* clean (110) surface of tungsten, reaction Ta(NMe2)5 → Ta(NMe2)4* + NMe2* (Ta(NMe2)5 = pentakis(dimethylamido)tantalum) at a full inhibitor layer of butanethiol (bound by BuSH → C4H9S* + ½ H2; 6.1 per nm²), 1.48 nm² cell, gas at 10 Pa: transition-state theory on r²SCAN+rVV10 (remark: not checked against measurements; a surface atom is drawn up, over an unknown barrier; from a constrained structure, not a true saddle; its electronic state is in doubt; the final products' energy is unknown; with estimated vibrations) log10(net TOF / s⁻¹) at 150 °C, without competing reactions -127.4, log10(net TOF / s⁻¹) at 250 °C, without competing reactions -104.3, log10(net TOF / s⁻¹) at 350 °C, without competing reactions -88.5
* a-HfO₂ with a surface OH coverage of 6.7 per nm², reaction acetone → C3H5O* + H* (as an enolate), 1.19 nm² cell, gas at 10 Pa: transition-state theory on r²SCAN+rVV10 (remark: this method missed its lab check on sticking probabilities; a by-product's leaving isn't counted; one patch of a glass that a learned potential made; the product can fall back, so it assumes a further step that takes 1 s; with estimated vibrations) log10(net TOF / s⁻¹) at 150 °C, without competing reactions -8.4, log10(net TOF / s⁻¹) at 250 °C, without competing reactions -9.7, log10(net TOF / s⁻¹) at 350 °C, without competing reactions -10.6, log10(net TOF / s⁻¹) at 450 °C, without competing reactions -11.3